{"compound": "AlN0.6O0.6 deposited on indium phosphide", "method": "r2SCAN with hybrid band edges", "remark": "a learned potential made the glass; this method failed its lab check", "electron barrier height [eV]": 2.004, "hole barrier height [eV]": 1.364}
{"compound": "bilayer KC3H3O3", "method": "r2SCAN+rVV10", "remark": "this method failed a lab check: normal stiffness", "normal stiffness per unit area [GPa/nm]": 30.6}
{"compound": "largely disordered BeW on amorphous Al2O3 with 4.5 O/nm² between them", "method": "r²SCAN", "remark": "a learned potential made the glass", "separated-electrode WF [eV]": 4.739}
{"compound": "Ni5Ga3/β-Ga2O3 (100) interface", "method": "r2SCAN with HSE06 band edges", "remark": "this method failed its lab check", "Schottky barrier to the conduction band [eV]": 0.52, "Schottky barrier to the valence band [eV]": 3.67}
{"compound": "Zr3GeO8 (101) [I-42m]/molybdenum ditelluride (0001) [P63/mmc] heterostructure", "method": "r2SCAN+rVV10 with HSE06 band edges", "band offset VBM(Zr3GeO8) − VBM(MoTe2) [eV]": -2.21, "band offset CBM(Zr3GeO8) − CBM(MoTe2) [eV]": 2.30}
{"compound": "platinum (001)/rhenium diboride (10−10) interface", "method": "r2SCAN+rVV10", "work of separation [J/m2]": 5.25, "adhesion energy Wad (capped at twice the metal's surface energy) [J/m2]": 5.00, "Young's contact angle [degrees]": 0, "interfacial distance [Å]": 1.91}
{"compound": "Ag2BaSnS4 (001) [I222]/indium antimonide (110) [F-43m] heterostructure", "method": "r2SCAN+rVV10 with HSE06 band edges", "band offset VBM(Ag2BaSnS4) − VBM(InSb) [eV]": -0.37, "band offset CBM(Ag2BaSnS4) − CBM(InSb) [eV]": 0.86}
{"compound": "rhenium in copper at 650 K", "method": "r²SCAN", "segregation free energy at grain boundaries (ΔF_seg) [eV]": -0.270, "solute segregation energy at the strongest trapping site [eV]": -0.362, "misfit volume ΔV [Å³]": 4.499}
{"compound": "LaSc0.5Al0.5O3–calcium zirconate heterointerface on a (001) CaZrO3 substrate", "method": "a dielectric-dependent hybrid+SOC", "band offset VBM(LaAl0.5Sc0.5O3) − VBM(CaZrO3) [eV]": 0.539, "computed energy gap of LaSc0.5Al0.5O3 [eV]": 6.223, "computed energy gap of CaZrO3 [eV]": 6.155}
{"compound": "trinickel silicide/zinc oxide (10-10) interface", "method": "r2SCAN with HSE06 band edges", "remark": "this method failed its lab check", "Schottky barrier to the conduction band [eV]": 0.15, "Schottky barrier to the valence band [eV]": 2.34}
{"compound": "bismuth (0001)/magnesium fluoride (101) interface", "method": "r2SCAN+rVV10", "remark": "this method failed a lab check: a work of adhesion's change between two substrates", "work of separation [J/m2]": 0.22, "adhesion energy Wad (capped at twice the metal's surface energy) [J/m2]": 0.22, "Young's contact angle [degrees]": 107}
{"compound": "HfOs/H-terminated diamond (110) interface", "method": "r2SCAN with HSE06 band edges", "remark": "this method failed its lab check", "Schottky barrier to the conduction band [eV]": 4.83, "Schottky barrier to the valence band [eV]": 0.46}
{"compound": "Ga_Ge at the GeO2/Ge(001) heterointerface", "system": "1.55×10¹⁴ cm⁻²", "method": "r²SCAN", "remark": "an idealized interface; this method failed its lab check", "E(impurity at interface) − E(impurity in bulk Ge) [eV]": -0.26}
{"compound": "Fm-3m Ir2P(100) on Fm-3m TbN(100)", "method": "r2SCAN+rVV10 with HSE06 band edges", "remark": "this method failed a lab check: a barrier's change between two metals on one substrate; 4f levels left out", "Schottky barrier to the conduction band [eV]": 0.02, "Schottky barrier to the valence band [eV]": 0.71}
{"compound": "SrN2O6 (100) [Pa-3]/molybdenum trioxide (100) [Pnma] heterostructure", "method": "r2SCAN+rVV10 with HSE06 band edges", "band offset VBM(SrN2O6) − VBM(MoO3) [eV]": 0.42, "band offset CBM(SrN2O6) − CBM(MoO3) [eV]": 2.99}
{"compound": "Cmcm HfGe2(010) on F-43m GaSb(100)", "method": "r2SCAN+rVV10", "remark": "this method failed a lab check: work of separation", "work of separation [J/m2]": 1.57}